{"compound": "baddeleyite (zirconium oxide)", "system": "pair made of a fluorine dopant on an oxygen site and an oxygen monovacancy, charge 0, spin 1/2, on the O site with 4 Zr at a mean 2.21 Å and the O site with 3 Zr at a mean 2.09 Å, about C1 symmetry, nucleus: Zr with 5 O at 2.11 to 2.23 Å and 1 F at 2.23 Å, with the most spin", "method": "DD-PBE0 on HSE06 geometries", "remark": "not checked against measurements", "quadrupolar coupling constant of ⁹¹Zr [MHz]": -42.0}
{"compound": "monoclinic ordered Hf₀.₅Zr₀.₅O₂", "space_group": "Pc, no. 7", "system": "pair made of an aluminum dopant on a hafnium site and an oxygen monovacancy, polar orthorhombic phase, Hf and Zr in alternate (001) planes, charge 0, spin 1/2, on the O site with 2 Hf and 2 Zr at a mean 2.19 Å, about C1 symmetry, nucleus: Zr with 6 O at 2.03 to 2.26 Å, 3.52 Å from the atom with the most spin", "method": "hybrid DFT (HSE06)", "remark": "not checked against measurements", "quadrupolar coupling constant of ⁹¹Zr [MHz]": -52.5, "EFG asymmetry parameter η": 0.27}